{"compound": "CuAl2", "space_group": "I4/mcm", "system": "free-standing 0.75 nm thick (101) film, 12 atomic layers, both faces Al-terminated and cut 0.34 Å above the next Cu layer, with 4.3 N atoms/nm² adsorbed in an ordered layer on the top face, 300 K, current along [1-1-1]", "method": "PBEsol on rescaled r2SCAN geometries", "remark": "not checked against measurements; partly reconstructed from the ideal cut", "conductance per unit width in the ballistic limit [G₀/nm]": 4.19, "ballistic conductance normalised to cross-sectional area [×10¹⁵ S/m²]": 0.433, "ballistic conductance per area normalized to the bulk value": 0.440, "conductivity relative to bulk at the same constant relaxation time": 0.289, "ballistic conductance normalized to the clean-film value in the same crystallographic direction": 0.649}
{"compound": "aqueous conversion of [Pb(C2H3O2)2(H2O)] (square pyramidal, singlet, ligand bound by 4 carboxyl O) to [Pb(C2H3O2)2(H2O)2] (pentagonal pyramidal, singlet, ligand bound by 4 carboxyl O)", "system": "balanced by liquid water; ligand, in any protonation state: acetate", "method": "ωB97M-V/SMD//B3LYP-D4 with 12 explicit outer waters and a learned potential's vibrations", "remark": "not checked against measurements; unsure by about 10 kJ/mol", "ΔG°(25 °C) [kJ/mol]": 9.0}
{"compound": "Ga-Zn-O in the amorphous phase (Ga:Zn at. ratio 2:1)", "system": "O atom (bonded to 2 Ga and 1 Zn; 3.02 Å from the defect) at interstitial H (charge -1; as H on metal; nearest metals Zn at 1.7 Å, Ga at 1.7 Å, Ga at 2.8 Å, Ga at 3.0 Å and Ga at 3.4 Å)", "method": "LAK on r2SCAN geometries", "remark": "such values missed their lab check; a learned potential made the glass; usually not the lowest form at this charge", "C_Q(¹⁷O) [MHz]": 4.53}
{"compound": "bare α-quartz SiO2(0001), closed by siloxane bridges", "system": "reaction Sn(NMe2)4 → Sn(NMe2)3* + NMe2* (dissociative adsorption), 1.44 nm² supercell", "method": "rev-vdW-DF2//r2SCAN+rVV10", "remark": "not checked against measurements; another bond may react more easily; may be largely strain", "E_rxn (product vs. separated reactants) [eV]": 2.72}
{"compound": "MoN", "space_group": "Pnma", "system": "interstitial C, another low site, C takes a site of N and pushes that atom out, C next to 1 N, host N displaced off the lattice sites, 0.52 Å from the nearest ideal N site", "method": "DFT (r2SCAN)", "C Bader charge [e]": -0.22, "volume of the C atom's Bader basin [Å^3]": 7.0}
{"compound": "the transition state in the aqueous cleavage of the Si-H bond of SiH(GeH3)2-H (a cluster model of SiGe) by HF with H3O⁺", "system": "3 further explicit waters, etchant at 1 mol/L, its parts already together, direct path with no adduct; at this point: Si-F forms, Si-H breaks and 3 H transfers", "method": "ωB97M-V/SMD//B3LYP-D4", "Wiberg bond index of the Si–H bond to the leaving group": 0.45, "IAO charge on the central Si atom [e]": 0.58, "IAO atomic charge on the departing H atom [e]": -0.26, "Wiberg bond order of the Si–F bond being formed": 0.35}
{"compound": "(10-10) surface of LaCl3", "system": "reaction La* + 3 Cl* + 2 PEt3(g) → La vacancy + LaCl3(PEt3)2(g) at a top La atom (originally bonded to 8 Cl), 1.96 nm² supercell", "method": "ωB97M-V//r2SCAN+rVV10", "remark": "not checked against measurements", "overall reaction energy per atom removed [eV]": 3.04}
{"compound": "Mg impurity at the hcp-Ru Σ13(31-40)[0001] STGB", "system": "A = 0.83 nm² per solute", "method": "DFT-PBEsol", "remark": "only its sign in r2SCAN was checked against measurements", "change in Griffith work of interfacial separation per solute atom (Rice-Wang, negative if embrittling), solute kept at the site where cleavage finds it [eV]": -0.89}
{"compound": "TiO2 in the anatase structure with 1 interstitial Zn accompanying 1 Zn-for-Ti substitution per 8 formula units", "system": "stress-free P1 structure, lowest-energy arrangement identified", "method": "r2SCAN+rVV10", "remark": "not checked against measurements", "min. lattice const. [Å]": 3.812, "middle lattice parameter [Å]": 3.905, "length of the longest cell axis [Å]": 9.423, "unit-cell volume per formula unit (V/Z) [Å^3]": 35.07, "maximum atomic displacement from ideal positions [Å]": 0.53}
{"compound": "Ta(NtBu)(NEt2)3 adsorbed on bare Si0.5Ge0.5(100), with buckled dimers (p(2×2))", "system": "undissociated, 0.41 molecules/nm²", "method": "RPBE-D3//r2SCAN+rVV10", "remark": "the same calculation in r2SCAN+rVV10 missed its lab check; partly dissociated, with a bond stretched by over 18%; one random arrangement of the alloy", "ΔE_ads (negative means binding) [eV]": -1.89}
{"compound": "bare TiC(100)", "system": "ordered monolayer of the thiol C18H38S (R-SH → RS* + ½ H2, R = octadecyl), 3.57 molecules per nm², 1 per cell", "method": "optB88-vdW on rev-vdW-DF2 geometries", "remark": "not checked against measurements", "monolayer formation energy per molecule from the uncoated substrate and the vapor (negative values favorable) [eV]": -2.96}
{"compound": "elemental silicon-I", "system": "substitutional Zn atom paired with a Co interstitial, spin state with total moment 1 μB for defect charge 0 and 2 μB for defect charge -1", "method": "HISS", "remark": "the spin is unsure; from an extrapolated curve; such barriers missed their lab check, and real ones can be far lower", "classical thermal barrier for hole capture from the 1D configuration-coordinate model, starting charge state -1 [eV]": 0.38}
{"compound": "wurtzite aluminium nitride", "space_group": "P63mc", "system": "Be replacing Al paired with Mg replacing Al, charge 0, spin 1, about C1 symmetry, nucleus: N with 1 Be at 1.70 Å, 2 Al at 1.92 to 1.95 Å and 1 Mg at 2.21 Å, 3.22 Å from the atom with the most spin", "method": "r2SCAN on HSE06 geometries", "C_Q(¹⁴N) [MHz]": 4.94, "net spin within the atom's Voronoi cell [electrons]": 0.682}
{"compound": "rock salt ZnO with Ca on 41.7% of the cation sites", "system": "stress-free, one quasi-random Zn28Ca20O48 cell", "method": "DFT (LDA)", "remark": "not checked against measurements", "a-axis lattice parameter [Å]": 4.444}
{"compound": "amorphous indium gallium zinc oxide with an atomic ratio of In:Ga:Zn = 5:1:6", "system": "Zn atom (bonded to 4 O; 2.88 Å from the defect) at interstitial H (charge +1; as a hydroxyl; nearest metals Ga at 2.4 Å, In at 2.6 Å, Zn at 2.9 Å, In at 3.1 Å and In at 3.2 Å)", "method": "DFT (r2SCAN)", "remark": "not checked against measurements; a learned potential made the glass; without the cell's charged background, about 0.2 eV higher per unit of positive charge; with the core hole its sign may differ", "Zn 1s BE shift (initial state only) vs. mean Zn BE of the defect-free film [eV]": 0.00, "initial-state contribution to the Zn 1s binding energy shift, referenced to the same atom with no defect present [eV]": -0.11}
{"compound": "transition state for hydrolytic cleavage of the W-O bond of the WO2(OH)-OWO2OH cluster of WO3 under acid attack by H3O⁺ in water", "system": "4 further explicit waters, etchant at 1 mol/L, hydrolysis; at this point: W-O breaks", "method": "B3LYP-D4/C-PCM", "remark": "the vibrations don't confirm a saddle", "W–O(leaving group) distance [Å]": 3.110, "magnitude of the imaginary frequency ν‡ [cm⁻¹]": 28}